Calculated properties

r²SCAN predicts that tetragonal CoPtSi in #129 (-2.25% uniaxial strain along [001]) has a calculated electronic band gap of 0.00 eV.
LDA gives trigonal NbHf2Se2Te4 in #156 (on the lattice of NbMo2Se2Te4) a DOS near E_F (about ±0.2 eV) of 0.850 states/eV per atom.
rMS-RPBEl gives ZnMn2TiO6 in R3 (+0.75% biaxial strain in the (0001) plane) a largest single-site spin moment (m_max) of 4.401 μB.
PBEsol+D3 gives tetragonal magnesium hexafluorostannate in #123 (P4/mmm order with 33% unlike pairs) (remark: doubtful: it includes the strain energy of another functional's geometry) a ΔE vs. Fm-3m order of 265.1 meV atom⁻¹.
PBEsol gives orthorhombic TlNbF8 in #38 (on the lattice of ScNbF8) (remark: without LO-TO splitting) a highest phonon wavenumber at q = 0 (without LO–TO splitting) of 678 cm⁻¹.
PBEsol gives trigonal Hg2SeTe in #156 a formation energy from the elements of -0.13 eV/atom.
HSE06 gives tetragonal InSc2CSn in #123 (on the lattice of AgSc2CSn) a DOS near E_F (about ±0.2 eV) of 0.276 states/eV per atom.
LDA gives tetragonal Zr3Ga2 in #127 (remark: doubtful: it includes the strain energy of another functional's geometry) a formation energy from the elements of -0.58 eV/atom.
HSEsol gives rhombohedral Y4Pd2ZnGa in #166 a DOS near E_F (about ±0.2 eV) of 0.525 states/eV per atom.
r²SCAN predicts that Ti6Cr5Al in Immm (remark: doubtful: it includes the strain energy of another functional's geometry) has a formation energy from the elements of 0.03 eV/atom.
r²SCAN predicts that MgMn7S4Se4 in P3m1 (remark: not the ground state) has a mass density of 3.662 g/cm^3, a mean NN distance of 2.475 angstrom, a lattice parameter along the a axis of 4.101 angstrom, a unit-cell edge length c of 26.56 angstrom and an average distance from the Mn site to its 4 nearest neighbors of 2.507 angstrom.
HSE06+D3(BJ) gives tetragonal Sc2OS2 in #129 a volume of 16.6 Å³/atom.
HSE06 gives monoclinic HfSnPtTe6 in #8 a calculated electronic band gap of 0.52 eV.
r²SCAN predicts that tetragonal Cu2HgSnS4 in #121 (at 8 GPa) has a ΔV/V_0 of -8.632 %.
PET-OMAD-S (machine-learned potential) predicts that monoclinic NaAgTa2N4 in #5 (I-4 order) has a volume of 14.8 Å³/atom.
HSE06 predicts that rhombohedral AgRbSn2O3 in #166 has a lowest photon energy hν with α ≥ 10 μm⁻¹ of 2.693 eV, a reflectivity R(λ = 589 nm) of 19.49 %, a n at 589 nm of 2.561, a k (589 nm) of 0.207, a n at 193 nm of 1.359 and a k (193 nm) of 0.780.